Calculated properties

HSE06 run on CaMgIn (space group Pnma), (001) surface, 8.7 Å thick (remark: doubtful: it includes the strain energy of another functional's geometry) finished: surface energy = 0.82 J/m²
HSE06 run on MoCr2 (space group P63/mmc), (10-10) surface, 4.1 Å thick finished: computed band gap = 0.00 eV